Calculated properties

According to MS0, Y2Pt4InGa (P-3m1) (remark: doubtful: it includes the strain energy of another functional's geometry) has an E_form of -1.06 eV per atom. At the HSE level, the (001) face of Ge3Si (P21/m, monoclinic) (slab thickness 13.0 Å, H-passivated) shows an E_vac − E_CBM of 3.56 eV.